r²SCAN predicts that BeHfN2 in P3m1 has a density of 8.61 g/cm³, an energy above competing phases of 154 meV/atom and a cohesive energy of 6.38 eV/atom.

r²SCAN gives a He_i center in ScHf3N5 in Cm a change of the cell's net moment with one He atom added of 0.00 μB.

HSE06 gives CdZnTe2 in P-4m2 a computed least direct gap of 1.82 eV.

r²SCAN predicts that the (10-12) surface of Sc2SnO in P3121 has a work function of 3.96 eV.

r²SCAN predicts that PoO2 in Fm-3m has a formation energy of -1.02 eV per atom. In experiments on it, the formation enthalpy is -60 kcal/mol (298 K).

r²SCAN predicts that Os4GeSi3 in R-3m has a volume of 13.0 Å³ per atom.

HSE06 gives Sr3ONF in P2_1/m a net magnetic moment of 0.00 μB per atom.

r2SCAN+U+rVV10 predicts that CoCrO4 in R-3 has a density of 2.97 g/cm³ and an energy above competing phases of 119 meV/atom. In experiments on CoCrO4 (phase not stated), the density is 4 g/cm³ (298 K).